DFT results

[r2SCAN+rVV10] Pb₂PaCl₈ in C2/m: Pa-projected spin moment magnitude from a calculation with spin-orbit coupling = 0.85 μ_B, net spin moment μ_S from a spin-orbit calculation = 0.93 μB per formula unit
[DFT (r2SCAN)] Na₂CePaS₄ in P2/m: Ce-projected spin moment magnitude from a calculation with spin-orbit coupling = 1.02 μ_B, Pa-projected spin moment magnitude from a calculation with spin-orbit coupling = 1.13 μ_B
[DFT (r2SCAN)] GdBiO₂S in P3m1: Gd-projected spin moment magnitude from a calculation with spin-orbit coupling = 6.84 μ_B
[DFT (r2SCAN)] VCo₂Pt in P4/mmm: V-projected spin moment magnitude from a calculation with spin-orbit coupling = 1.55 μ_B, Co-projected spin moment magnitude from a calculation with spin-orbit coupling = 1.43 μ_B, net spin moment μ_S from a spin-orbit calculation = 0.90 μB per formula unit